DFT-HSE06 gives triclinic Mg2Hg4Se3Te3 in P1 a computed max. energy gap near E_F of 0.479 eV and a computed electronic gap between occupied and empty levels of 0.479 eV.